When the (110) surface plane of ScAlN2 [No. 123] (4.3 Å film) is calculated with r²SCAN, the electron affinity χ is 2.14 eV.
When a 2D slab of MoSeTe [No. 186] (2 layers) is calculated with LDA (remark: doubtful), the electron affinity χ is 4.91 eV.
When the (11-20) surface plane of Ag2ClBr [No. 166] (8.1 Å film) is calculated with HSE06@PBE, the electron affinity χ is 4.36 eV.
We ran PW91 on a sheet of Bi2InSbTe6 (remark: doubtful) and found that its electron affinity χ is 4.92 eV.
We ran LDA on the (010) surface plane of TlAlPAs [No. 6] (18.7 Å film) and found that its electron affinity χ is 4.65 eV.
When the (110) surface of Ba2S3 [I41md] (6.5 Å film) is calculated with PBE+D3(BJ), the electron affinity χ is 2.32 eV.
When the (11-20) surface plane of MgHgTe2 [No. 160] (9.2 Å film) is calculated with r²SCAN, the electron affinity χ is 3.98 eV.
We ran HSE06 on the (100) surface plane of GeSc2Te4 [No. 119] (8.7 Å film) and found that its electron affinity χ is 3.82 eV.
We ran HSE06@PBE on the (11-20) surface plane of Ag2BrI [No. 160] (6.7 Å film) and found that its electron affinity χ is 3.58 eV.
When a sheet of Hf3TiS8 [P-3m1] (2 layers) is calculated with LDA, the electron affinity χ is 5.83 eV.
We ran LDA on a sheet of PbBr2 [Pnma] (3 layers) and found that its electron affinity χ is 4.67 eV.
When the (11-20) surface plane of barium zirconium sulfide (BaZrS3) [No. 156] (6.7 Å film) is calculated with PBEsol, the electron affinity χ is 3.58 eV.